{"formula": "film of fcc Al(100) on cubic KTaO3(100)", "xc": "r²SCAN+rVV10 with HSE06 band edges", "remark": "this method failed a lab check: a barrier's change between two metals on one substrate", "n-SBH [eV]": -0.164, "p-SBH [eV]": 3.59}
{"formula": "α-MoGe2(101)/rhombohedral GeTe(11-20) interface", "xc": "r²SCAN+rVV10", "minimum interfacial distance [Å]": 2.52}
{"formula": "Cr3FeAs4", "sg": "Pm, No. 6", "case": "treated as non-magnetic", "xc": "r2SCAN meta-GGA", "formation energy [eV/atom]": 0.04}
{"formula": "Pm-3m HoTl(100) on I4/mcm Co2B(211)", "xc": "r²SCAN+rVV10", "W_sep [J/m2]": 4.33, "minimum interfacial distance [Å]": 2.55, "contact potential difference Φ(HoTl) − Φ(Co2B) [eV]": -1.58}
{"formula": "rhombohedral Ca2AsI(10-14) on cubic InP(110)", "xc": "r²SCAN+rVV10 with HSE06 band edges", "Ev(Ca2AsI) - Ev(InP) [eV]": 0.0101, "Ec(Ca2AsI) - Ec(InP) [eV]": 0.732}
{"formula": "hexagonal Mg(0001)/tetragonal La2Pd2O5(110) interface", "xc": "r²SCAN+rVV10", "remark": "this method failed a lab check: work of separation", "W_sep [J/m2]": 2.76}
{"formula": "R-3m SrSn2As2(0001) on R3m MoS2(0001)", "xc": "r²SCAN+rVV10", "remark": "this method failed a lab check: work of separation", "W_sep [J/m2]": 0.291}
{"formula": "film of MoSi2-type TaNi2(110) on cubic AlP(110)", "xc": "r²SCAN+rVV10 with HSE06 band edges", "remark": "this method failed a lab check: a barrier's change between two metals on one substrate", "n-SBH [eV]": 0.694, "p-SBH [eV]": 1.57}
{"formula": "fcc Pt(111)/rhombohedral MgCN2(01-12) interface", "xc": "r²SCAN+rVV10", "remark": "this method failed a lab check: work of separation", "W_sep [J/m2]": 0.827}
{"formula": "tetragonal NiF2(101)/rhombohedral CaMgC2O6(10-11) interface", "xc": "r²SCAN+rVV10", "W_sep [J/m2]": 0.871, "minimum interfacial distance [Å]": 2.07, "interface dipole [eV]": 1.43}
{"formula": "ZrC(100)/monolayer WSSe (Se side down) contact", "xc": "r²SCAN+rVV10", "unrelaxed interfacial cleavage energy [J/m2]": 0.513, "interfacial separation d_int [Å]": 3.20, "work function Φ of the contact [eV]": 4.03, "vacuum level shift on adding the 2D layer [eV]": 0.636}
{"formula": "film of cubic AuZn(110) on orthorhombic YBO3(100)", "xc": "r²SCAN+rVV10 with HSE06 band edges", "remark": "this method failed a lab check: a barrier's change between two metals on one substrate", "n-SBH [eV]": 3.27, "p-SBH [eV]": 3.84}
{"formula": "film of tetragonal FePd(100) on monoclinic LaTaO4(001)", "xc": "r²SCAN+rVV10 with HSE06 band edges", "remark": "this method failed a lab check: a barrier's change between two metals on one substrate", "n-SBH [eV]": 0.525, "p-SBH [eV]": 4.47}
{"formula": "tetragonal TiAl(110)/rhombohedral TlErS2(0001) interface", "xc": "r²SCAN+rVV10", "minimum interfacial distance [Å]": 2.78, "interface dipole [eV]": 0.693}
{"formula": "brownmillerite-type Ca2Al2O5(110) on tetragonal SnO2(100)", "xc": "r²SCAN+rVV10 with HSE06 band edges", "Ev(Ca2Al2O5) - Ev(SnO2) [eV]": 2.27, "Ec(Ca2Al2O5) - Ec(SnO2) [eV]": 4.70}
{"formula": "Pn-3m SiC2N4(100) on C2/m HgCdO2(100)", "xc": "r²SCAN+rVV10", "W_sep [J/m2]": 1.46, "minimum interfacial distance [Å]": 1.66, "interface dipole [eV]": 1.89}
{"formula": "cubic Ba2MgWO6(100) on tetragonal AlGaAs2(001) [zincblende (100)], lattice match 3", "xc": "r²SCAN+rVV10 with HSE06 band edges", "Ev(Ba2MgWO6) - Ev(AlGaAs2) [eV]": -2.91, "Ec(Ba2MgWO6) - Ec(AlGaAs2) [eV]": -0.375}
{"formula": "Pnma TaVO5(100) on R-3m MgAl2Se4(0001)", "xc": "r²SCAN+rVV10 with HSE06 band edges", "Ev(TaVO5) - Ev(MgAl2Se4) [eV]": -3.05, "Ec(TaVO5) - Ec(MgAl2Se4) [eV]": -1.51}
{"formula": "orthorhombic Gd3GaO6(110) on TiO2(101) (P42/mnm)", "xc": "r²SCAN+rVV10 with HSE06 band edges", "remark": "4f levels left out", "Ev(Gd3GaO6) - Ev(TiO2) [eV]": -0.0892, "Ec(Gd3GaO6) - Ec(TiO2) [eV]": 1.86}
{"formula": "film of fcc Cu(110) on orthorhombic Ta3I7(001)", "xc": "r²SCAN+rVV10 with HSE06 band edges", "remark": "this method failed a lab check: a barrier's change between two metals on one substrate", "n-SBH [eV]": 0.523, "p-SBH [eV]": 0.720}
{"formula": "bcc Na(110)/orthorhombic CuTe(001) interface", "xc": "r²SCAN+rVV10", "W_sep [J/m2]": 0.982, "minimum interfacial distance [Å]": 3.08, "contact potential difference Φ(Na) − Φ(CuTe) [eV]": -1.80}
{"formula": "Zr2Si", "sg": "I4/mcm, No. 140", "xc": "r2SCAN meta-GGA", "shear modulus [GPa]": 95, "elastic modulus (E) [GPa]": 230}
{"formula": "tetragonal HgCdTe2(112) [zincblende (110)] on orthorhombic CaSc2O4(001), lattice match 2", "xc": "r²SCAN+rVV10 with HSE06 band edges", "Ev(HgCdTe2) - Ev(CaSc2O4) [eV]": 2.16, "Ec(HgCdTe2) - Ec(CaSc2O4) [eV]": -2.61}
{"formula": "rhombohedral BaTiO3(11-20)/stannite Ag2ZnSnS4(001) interface", "xc": "r²SCAN+rVV10", "W_sep [J/m2]": 0.497, "minimum interfacial distance [Å]": 2.23, "interface dipole [eV]": -0.524}
{"formula": "Fm-3m Ag(110) on I222 Ag2BaSnSe4(010), fit 3", "xc": "r²SCAN+rVV10 with HSE06 band edges", "remark": "this method failed a lab check: a barrier's change between two metals on one substrate", "n-SBH [eV]": 0.871, "p-SBH [eV]": 0.00178}
{"formula": "C2/m CuAl(10-1) on C2/c Y2SiO5(11-1)", "xc": "r²SCAN+rVV10", "minimum interfacial distance [Å]": 1.83, "interface dipole [eV]": 2.50}
{"formula": "antifluorite K2Te(110) on cubic BeS(110)", "xc": "r²SCAN+rVV10 with HSE06 band edges", "Ev(K2Te) - Ev(BeS) [eV]": 1.06, "Ec(K2Te) - Ec(BeS) [eV]": -0.240}
{"formula": "film of hexagonal NbB2(10-11) on cubic SnF3(110)", "xc": "r²SCAN+rVV10 with HSE06 band edges", "remark": "this method failed a lab check: a barrier's change between two metals on one substrate", "n-SBH [eV]": 2.39, "p-SBH [eV]": 1.58}
{"formula": "Cmc21 K2Se3(100) on P-3m1 La2O2S(01-11)", "xc": "r²SCAN+rVV10", "W_sep [J/m2]": 0.371, "minimum interfacial distance [Å]": 2.46, "interface dipole [eV]": 0.581}
{"formula": "Pm-3m NdZn(100) on Fm-3m MgO(100)", "xc": "r²SCAN+rVV10", "remark": "this method failed a lab check: work of separation", "W_sep [J/m2]": 0.746}
{"formula": "Pm-3m AuZn(100) on Aea2 Si2CN4(100)", "xc": "r²SCAN+rVV10 with HSE06 band edges", "remark": "this method failed a lab check: a barrier's change between two metals on one substrate", "n-SBH [eV]": 3.10, "p-SBH [eV]": 2.66}
{"formula": "LaGa2Al2(1 1 0) surface", "sg": "I4/mmm, No. 139", "xc": "r2SCAN meta-GGA", "workfunction [eV]": 3.80}